Simulation summary

Compound; Space group; Case; Functional; Remark; Result
MnAlTe4; P2/m; free-standing 2D crystal, layer number N = 1; r²SCAN+rVV10; -; "mean nearest-neighbour distance 2.705 Å; out-of-plane distance between the outermost atoms 3.324 Å; unit-cell parameter a 3.741 Å; length of lattice vector b 6.618 Å"
Pd4Ni; -; (001)-oriented film, ~9 Å thick ({100} of the parent cubic lattice); PBEsol+SOC; -; net magnetic moment μ 0.4 μB per atom
indium tantalate; C2/m; W_{Ta} center, 1 out of 6; DFT-r2SCAN; -; total magnetic moment per cell 1 Bohr magnetons
RbTmO2; R-3m; -; DFT-HSE06; -; max. atomic spin moment m_s 1.946 Bohr magnetons
In4Al3Sb7; Cm; Sn_{Sb} center (site 5 of 7), 1 out of 21; DFT-HSE06; doubtful: it includes the strain energy of another functional's geometry; substitutional energy 1.1 eV
Ba4MgAg2; P6_3/mmc; V_{Ba}^{×} center (6-fold site), 42-site supercell, all Δμ = 0 relative to the elemental phases; DFT-HSE06; doubtful: it includes the strain energy of another functional's geometry; formation energy 0.5 eV
CuGeAsS; R3m; (11-20) surface, 3.8 Å film; DFT-HSE06; -; electron affinity χ 4.0 eV
Sc4As3Se; Cmmm; I_{Se} center, 1 out of 4; PET-OMat-S (machine-learned potential); -; substitutional energy 2.0 eV
CoPt2Ni (110); P4/mmm; 3.8 Å thick layer; MVS; -; "DOS near E_F (about ±0.2 eV) 1.606 states/eV per atom; DOS spin polarization near E_F -80.03 %; max. atomic spin moment m_s 2.317 Bohr magnetons"
monoclinic Ba2BiTaO6; -; Ni_{Bi} center, 1 out of 4; DFT-r2SCAN; -; substitutional energy 1.0 eV
Sc4C2Bi; R-3m; Ge_{Bi} center, 1 out of 4; r²SCAN+SOC; doubtful: it includes the strain energy of another functional's geometry; substitutional energy -0.1 eV
Li2NiO3 (010); C2/m; 8.4 Å thick layer; DFT-HSE06; doubtful: differences from other cells or methods may come from unequal k-meshes, smearings or other settings; electron affinity χ 5.3 eV